{"compound": "CaK2I4", "space_group": "C2/m", "method": "GGA-PBEsol", "mean K-site bond distance (CN = 8) [Å]": 3.641}
{"compound": "KAgPbSe2", "space_group": "P2/c, no. 13", "method": "r²SCAN", "mean K-site bond distance (CN = 8) [Å]": 3.367}